With AM05, we obtain for SrCaAlNbO6 [F-43m] (remark: doubtful: the cell and its end members may not have kept one structure) a mixing enthalpy with respect to Fm-3m Sr2AlNbO6 and Fm-3m Ca2AlNbO6 of 2.797 meV per atom.